| Compound | Case | Method | Remark | Result |
|---|---|---|---|---|
| clean InN(0001) 2x2, In adatom model | reaction B(C2H5)3(g) → B(C2H5)2* + C2H5* (dissociative adsorption; B(C2H5)2 goes to the In adatom and C2H5 to the In rest atom) at an adatom and the nearest rest atom (bare In and bare In), 1.30 nm² simulation cell | RPBE//r2SCAN+rVV10 | r2SCAN+rVV10 missed its lab check on barriers; its electronic state is in doubt; the path was followed in a higher electronic state | ETS − E(separated reactants) 1.86 eV |
| InGaZnO4 in the amorphous state | reaction Ga-O + NH3 → Ga-NH2 + H-O of one molecule with one Ga-O bond, for cleavage of one typical Ga–O bond of length 1.84 Å, Ga center bound to 4 O, departing O bound to 2 Ga and 1 Zn, angles at O of 111° and 113° to the bond | r2SCAN on r2SCAN+rVV10 geometries | barely checked against measurements; a learned potential made the glass; other bonds change too; probably about 0.2 eV too low, to judge by coupled cluster on molecules; the search is unsure in glasses with a metal; the attacked bond doesn't fully break | energy of the transition state with respect to the separated reactants (free molecule and glass) 2.90 eV |
| Si(100)-(2×1):Br with one Br on each dimer atom | etch step (*Si)2SiBr2 + Cl(g) → (*Si)SiBr2Cl + *Si• (Cl• breaking the Si-Si back bond; once the site has reacted with 1 Br2), in-plane supercell area: 1.18 nm2 | RPBE//r2SCAN+rVV10 | r2SCAN+rVV10 missed its lab check on barriers; includes the strain of a crowded layer; its electronic state is in doubt; one ligand starts as a bridge to another atom; other bonds change too; semilocal DFT tends to lower or remove radicals' barriers; without the halogen atom's spin-orbit coupling | ETS − E_separated reactants 0.27 eV |
| HfAl2O5 in the amorphous state | reaction Hf-O + NH3 → Hf-NH2 + H-O of one molecule with one Hf-O bond, at one 3.89 Å bond chosen for a low-lying TS, where the attacked Hf has 6 O neighbors and the leaving O has 1 Al and 2 Hf, at 64°, 67° and 134° to the bond | r2SCAN on r2SCAN+rVV10 geometries | barely checked against measurements; a learned potential made the glass; other bonds change too; probably about 0.2 eV too low, to judge by coupled cluster on molecules; the search is unsure in glasses with a metal; the attacked bond doesn't fully break; a higher saddle may lie on the way; counted from a lower form of the glass | energy of the transition state with respect to the separated reactants (free molecule and glass) 0.24 eV |
| amorphous organosilica (SiCOH) with a quarter of its siloxane linkages replaced by Si-CH2-Si (represented by Si32C16O48H32) | reaction Si-C + H2S → Si-SH + H-C of one molecule with one Si-C bond, single typical site: bond length 1.85 Å, Si under attack with 2 O and 2 C neighbors, departing C with 2 H and 2 Si neighbors and angles to the bond of 110°, 110° and 111° | rev-vdW-DF2 on r2SCAN+rVV10 geometries | barely checked against measurements; the glass is a bond-switching model; probably about 0.2 eV too low, to judge by coupled cluster on molecules | energy of the transition state with respect to the separated reactants (free molecule and glass) 2.23 eV; barrier height from the molecule's lowest-energy configuration adjacent to the bond 2.80 eV |
| amorphous La2Hf2O7 | reaction Hf-O + H2 → Hf-H + H-O of one molecule with one Hf-O bond, at one 2.15 Å bond picked for a low transition state and for a low product, with the attacked Hf bonded to 6 O, and the leaving O to 2 Hf and 2 La at angles of 90°, 123° and 126° to the bond | rev-vdW-DF2 on r2SCAN+rVV10 geometries | barely checked against measurements; a learned potential made the glass; other bonds change too; probably about 0.2 eV too low, to judge by coupled cluster on molecules; the search is unsure in glasses with a metal; the energy may include a settling of the glass | energy of the transition state with respect to the separated reactants (free molecule and glass) 0.61 eV |
| bond-switch-generated a-SiO2 of normal density | reaction Si-O + HBr → Si-Br + H-O of one molecule with one Si-O bond, one representative site, d(Si–O) = 1.6 Å, ∠Si–O–Si = 155°, attacked Si bound to 4 O, leaving O to 2 Si | PBE0-D3(BJ) on r2SCAN+rVV10 geometries | barely checked against measurements; the glass is a bond-switching model; probably about 0.2 eV too low, to judge by coupled cluster on molecules; the attacked bond doesn't fully break | energy of the transition state with respect to the separated reactants (free molecule and glass) 1.83 eV; barrier height from the molecule's lowest-energy configuration adjacent to the bond 1.38 eV |
| amorphous As2Se3 | reaction As-Se + H2 → As-H + H-Se of one molecule with one As-Se bond, at one 2.42 Å bond picked as typical, with the attacked As bonded to 3 Se, and the leaving Se to 2 As at an angle of 91° to the bond | r2SCAN on r2SCAN+rVV10 geometries | barely checked against measurements; a learned potential made the glass; probably about 0.2 eV too low, to judge by coupled cluster on molecules; the attacked bond doesn't fully break | energy of the transition state with respect to the separated reactants (free molecule and glass) 1.86 eV; barrier height from the molecule's lowest-energy configuration adjacent to the bond 1.70 eV |
| NH2/NH-terminated β-Si3N4(0001) (6.0 and 6.0 nm⁻², respectively) | reaction N-Al(NH2)(OiPr)* + NH3 → N-Al(NH2)2* + iPrOH (co-reactant's ligand exchange; following N-H* + AlMe2(OiPr) → N-AlMe(OiPr)* + CH4 and then N-AlMe(OiPr)* + NH3 → N-Al(NH2)(OiPr)* + CH4; the grafted Al is bonded to one N and two NH2 of the surface), computational cell spanning 1.50 nm^2 | RPBE//r2SCAN+rVV10 | r2SCAN+rVV10 missed its lab check on barriers | barrier height measured from the separated reactants 1.21 eV; reverse activation barrier Ea,r with respect to the adsorbed products 0.99 eV |
| phosphorus-doped oxide (PSG) with 1 P per 8 Si (Si32P4O74 cell) | reaction P=O + H2 → P(H)-OH of one molecule with one P=O bond, minimum over the sampled bonds of this type | rev-vdW-DF2 on r2SCAN+rVV10 geometries | barely checked against measurements; the glass is a bond-switching model; probably about 0.2 eV too low, to judge by coupled cluster on molecules | energy of the transition state with respect to the separated reactants (free molecule and glass) 1.55 eV |
| amorphous SiO2 containing one OH for every six silicon atoms (simulated as Si36O75H6) | reaction Si-OH + CH3OH → Si-OCH3 + H2O of one molecule with one Si-OH bond, for a single site chosen for its low-energy transition state, bond length 1.61 Å, the Si under attack bound to 4 O and the departing O to 1 H and 1 Si at 121° to that bond | rev-vdW-DF2 on r2SCAN+rVV10 geometries | barely checked against measurements; the glass is a bond-switching model; probably about 0.2 eV too low, to judge by coupled cluster on molecules; the highest of 2 saddles; includes a lasting rearrangement of the glass | energy of the transition state with respect to the separated reactants (free molecule and glass) 0.65 eV |
| SiBCN (amorphous, 8 at% H, model formula Si28B24N54C8H10) | reaction B-C + CH3OH → B-OCH3 + H-C of one molecule with one B-C bond, for one 1.53 Å bond between the attacked B (bound to 2 N, 1 C) and the leaving C (bound to 2 B, 2 Si, at 86°, 113° and 129° to the bond), selected for a low-energy transition state | PBE0-D3(BJ) on r2SCAN+rVV10 geometries | barely checked against measurements; the glass is a bond-switching model; this glass's gap and easiest reactions may be those of defects; probably about 0.2 eV too low, to judge by coupled cluster on molecules | energy of the transition state with respect to the separated reactants (free molecule and glass) 1.03 eV; barrier height from the molecule's lowest-energy configuration adjacent to the bond 1.47 eV |
| amorphous SiO_x (x = 1.75) in a supercell of composition Si40O70 | reaction Si-O + H2 → Si-H + H-O of one molecule with one Si-O bond, cleavage of one 1.65 Å bond selected for a low-lying TS, attacked Si coordinated to 3 O and 1 Si, departing O to 2 Si, bond angle 135° at that O | r2SCAN+rVV10 | barely checked against measurements; the glass is a bond-switching model; probably about 0.2 eV too low, to judge by coupled cluster on molecules | energy of the transition state with respect to the separated reactants (free molecule and glass) 1.90 eV; barrier height from the molecule's lowest-energy configuration adjacent to the bond 2.02 eV |
| amorphous GeSe | reaction Ge-Se + H2O → Ge-OH + H-Se of one molecule with one Ge-Se bond, at one 2.43 Å bond picked for a low transition state, with the attacked Ge bonded to 2 Se and 2 Ge, and the leaving Se to 2 Ge at an angle of 94° to the bond | r2SCAN on r2SCAN+rVV10 geometries | barely checked against measurements; a learned potential made the glass; probably about 0.2 eV too low, to judge by coupled cluster on molecules; the highest of 2 saddles | energy of the transition state with respect to the separated reactants (free molecule and glass) 0.64 eV; barrier height from the molecule's lowest-energy configuration adjacent to the bond 0.69 eV |
| hydroxylated (110) face of rutile SnO2 with 4.7 terminal OH and 4.7 bridging OH per nm² | reaction O-H* + GaCl3 → O-GaCl2* + HCl (first ligand exchange), 1.29 nm² simulation cell | RPBE//r2SCAN+rVV10 | r2SCAN+rVV10 missed its lab check on barriers; a lower path may exist; sensitive to the slab's thickness | ETS − E(separated reactants) 0.58 eV; Eb,rev referenced to the adsorbed products 0.27 eV |
| amorphous Si42C10O64 cell representing H-free SiOC with 9 at.% C | reaction Si-O + CH3OH → Si-OCH3 + H-O of one molecule with one Si-O bond, single 1.67 Å bond picked for low TS energy, attacked Si 4-fold coordinated by O, leaving O 2-fold coordinated by Si, bond angle at that O 158° | r2SCAN on r2SCAN+rVV10 geometries | barely checked against measurements; the glass is a bond-switching model; probably about 0.2 eV too low, to judge by coupled cluster on molecules | energy of the transition state with respect to the separated reactants (free molecule and glass) -0.19 eV |
| Ga2O3 in the amorphous state | reaction Ga-O + H2 → Ga-H + H-O of one molecule with one Ga-O bond, 3 typical bonds, averaged | r2SCAN+rVV10 | barely checked against measurements; a learned potential made the glass; probably about 0.2 eV too low, to judge by coupled cluster on molecules; the search is unsure in glasses with a metal; reducing the cations instead may be far more favourable; at some sites the attacked bond doesn't fully break; at some sites a higher saddle may lie on the way | energy of the transition state with respect to the separated reactants (free molecule and glass) 2.16 eV |
| TiSi2O6 in the amorphous state | reaction Si-O + H2O → Si-OH + H-O of one molecule with one Si-O bond, single site picked for low TS energy, d(Si–O) = 1.61 Å, attacked Si coordination 4 O, leaving O coordination 1 Si + 2 Ti, angles to the bond at that O = 111°, 138° | PBE0-D3(BJ) on r2SCAN+rVV10 geometries | barely checked against measurements; a learned potential made the glass; other bonds change too; probably about 0.2 eV too low, to judge by coupled cluster on molecules; the search is unsure in glasses with a metal; the attacked bond doesn't fully break; counted from a lower form of the glass | energy of the transition state with respect to the separated reactants (free molecule and glass) -0.02 eV |
| amorphous Y2Si2O7 | reaction Si-O + HF → Si-F + H-O of one molecule with one Si-O bond, at one 1.64 Å bond picked as typical, with the attacked Si bonded to 4 O, and the leaving O to 2 Si at an angle of 134° to the bond | rev-vdW-DF2 on r2SCAN+rVV10 geometries | barely checked against measurements; a learned potential made the glass; other bonds change too; probably about 0.2 eV too low, to judge by coupled cluster on molecules; the search is unsure in glasses with a metal; leaves out any barrier to the bond's final parting | energy of the transition state with respect to the separated reactants (free molecule and glass) 1.08 eV |
| GaF3 (amorphous) | ligand transfer F* + TiCl4 → Cl* + TiFCl3, which hands Cl to a top Ga atom (originally bonded to 5 F), in-plane supercell area: 1.39 nm2 | RPBE//r2SCAN+rVV10 | r2SCAN+rVV10 missed its lab check on barriers; a higher saddle may lie on the way; a lower path may exist; one site of one small amorphous model; the barrier may be largely the molecule's release from another site; the saddle may be that of another motion | ETS − E_separated reactants 0.17 eV; reverse barrier height referenced to the adsorbed products 0.06 eV |
| amorphous ZnSnO3 | reaction Sn-O + H2 → Sn-H + H-O of one molecule with one Sn-O bond, at one 2 Å bond picked as typical, with the attacked Sn bonded to 5 O, and the leaving O to 2 Sn and 1 Zn at angles of 126° and 132° to the bond | rev-vdW-DF2 on r2SCAN+rVV10 geometries | barely checked against measurements; a learned potential made the glass; probably about 0.2 eV too low, to judge by coupled cluster on molecules; the search is unsure in glasses with a metal; reducing the cations instead may be far more favourable; the attacked bond doesn't fully break | energy of the transition state with respect to the separated reactants (free molecule and glass) 1.58 eV; barrier height from the molecule's lowest-energy configuration adjacent to the bond 1.07 eV |
| La2O3 in the amorphous state | reaction La-O + H2 → La-H + H-O of one molecule with one La-O bond, minimum over the sampled bonds of this type | r2SCAN+rVV10 | barely checked against measurements; a learned potential made the glass; probably about 0.2 eV too low, to judge by coupled cluster on molecules; the search is unsure in glasses with a metal; not counting bonds whose product is barely a minimum; the attacked bond doesn't fully break | energy of the transition state with respect to the separated reactants (free molecule and glass) 0.11 eV |
| AlN in the amorphous state | reaction Al-N + H2S → Al-SH + H-N of one molecule with one Al-N bond, minimum over the sampled bonds of this type | PBE0-D3(BJ) on r2SCAN+rVV10 geometries | barely checked against measurements; a learned potential made the glass; probably about 0.2 eV too low, to judge by coupled cluster on molecules; the search is unsure in glasses with a metal; the molecule may have easier ways to react; the attacked bond doesn't fully break | energy of the transition state with respect to the separated reactants (free molecule and glass) 1.39 eV |
| GeSe2 in the amorphous state | reaction Se-Se + HCl → Se-Cl + H-Se of one molecule with one Se-Se bond, at one 2.44 Å bond picked as typical, with the attacked Se bonded to 1 Ge and 1 Se, and the leaving Se to 1 Ge and 1 Se at an angle of 93° to the bond | r2SCAN+rVV10 | barely checked against measurements; a learned potential made the glass; other bonds change too; probably about 0.2 eV too low, to judge by coupled cluster on molecules; the gap nearly closes, so one determinant may be unreliable | energy of the transition state with respect to the separated reactants (free molecule and glass) 1.65 eV; barrier height from the molecule's lowest-energy configuration adjacent to the bond 2.12 eV |
| chlorine-passivated germanium (001) surface with 2×1 periodicity | reaction SiH2(g) + Cl* → SiH2Cl* (insertion in a surface bond) at a surface Sn atom next to Ge, 2.56 nm² simulation cell | r2SCAN+rVV10 | not checked against measurements; a lower path may exist; a structure isn't fully relaxed | ETS − E(separated reactants) -1.68 eV |
| amorphous GeS2 | reaction Ge-S + HBr → Ge-Br + H-S of one molecule with one Ge-S bond, at one 2.21 Å bond picked as typical, with the attacked Ge bonded to 4 S, and the leaving S to 2 Ge at an angle of 98° to the bond | PBE0-D3(BJ) on r2SCAN+rVV10 geometries | barely checked against measurements; a learned potential made the glass; probably about 0.2 eV too low, to judge by coupled cluster on molecules; leaves out any barrier to the bond's final parting | energy of the transition state with respect to the separated reactants (free molecule and glass) 1.06 eV; barrier height from the molecule's lowest-energy configuration adjacent to the bond 0.77 eV |
| amorphous Si2N2O surface bearing 1.7 NH2 groups, 3.4 OH groups and 3.4 NH groups per square nanometer | etch step (*NH)2(*O)SiF + HF(g) + NH3(g) → (*NH)2SiF2 + *OH + NH3(g) (HF breaking the Si-O back bond, with NH3 as the proton's relay), site: Si, initial bonds (Å): F 1.59, O 1.64, N 1.69, N 1.71, bond broken: 1.64 Å, cell area: 1.18 nm² | rev-vdW-DF2//r2SCAN+rVV10 | r2SCAN+rVV10 missed its lab check on barriers; its edge-sharing tetrahedra may be unusually reactive; one patch of a glass that a learned potential made; one site of one small amorphous model; the surface is metastable, as it has a lower form | energy of the transition state with respect to the infinitely separated reactants -0.43 eV; reverse activation barrier with respect to the adsorbed final state 0.59 eV |
| CuCl(110) surface | ligand transfer Cl* + Hdmae → dmae* + HCl (dmae = 2-dimethylaminoethoxide), which hands dmae to a top Cu atom (originally bonded to 3 Cl), in-plane supercell area: 1.60 nm2 | rev-vdW-DF2//r2SCAN+rVV10 | r2SCAN+rVV10 missed its lab check on barriers; a bond has opened before the start, over an unknown barrier; a lower path may exist; the saddle may be that of another motion; the whole slab distorted, so it may not be the real surface | ETS − E_separated reactants 0.73 eV; reverse barrier height referenced to the adsorbed products 0.14 eV |